DFT results

DFT (r2SCAN) gives Ba2GeN2 (P42/mbc) a bulk modulus of 52 GPa. DFT (r2SCAN) predicts that a dilute O impurity in Sc2HfN3 (P-3m1) has a heat of solution of O on N's site of -6.22 eV, a heat of solution of O on N's site at saturation of -0.13 eV and a change of volume by one atom of O on N's site of -1.0 Å³. DFT (r2SCAN) predicts that neutral Vac_N in Mg4ThN4 (I4/m) has a change of the net moment by a vacancy of 0.00 μB. DFT (r2SCAN) gives Sc2W5B7 (Cmcm) a volume of 11 Å³/atom. r²SCAN+rVV10 gives PdAg15 (P-6m2) a share of the equilibrium shape on {0001} of 17 %. hybrid DFT (HSE06) predicts that ZnIn14TcO24 (P-1) has a calculated band gap of 2.2 eV. DFT (PBEsol) gives Re2BC (P-3m1) a formation energy of -0.2 eV/atom. DFT (r2SCAN) gives a (0001)-oriented Ta7B2C6 surface (P63/mmc) a surface energy of 2.9 J/m2. r²SCAN+rVV10 gives a (10-14) slab of (SF6)(F2) (R-3) (remark: perhaps lowered by a distortion) a surface energy of 0.1 J/m2. DFT (r2SCAN) predicts that a (021)-oriented Al2WO6 surface (Pbcn) has a surface energy of 1.3 J/m2. DFT (r2SCAN) predicts that Ti6Al4N3 (R-3m) has a calculated band gap of 0.0 eV. DFT (r2SCAN) predicts that a (0001)-oriented NiAl6TiO12 surface (R-3) has a surface energy of 1.7 J/m2. hybrid DFT (HSE06) gives In2GaAs3 (I-4m2) a calculated band gap of 0.5 eV. DFT (r2SCAN) predicts that Bi3AsO6 (P-1) has a bulk modulus of 48 GPa. r²SCAN+rVV10 gives GaAl2As3 (Pbca) a density of 4.05 g/cm³, an energy above competing phases of 92 meV/atom and a cohesive energy of 3.74 eV/atom. DFT (r2SCAN) gives Cu15Zr16N16S16 (R3m) a volume of 14 Å³/atom.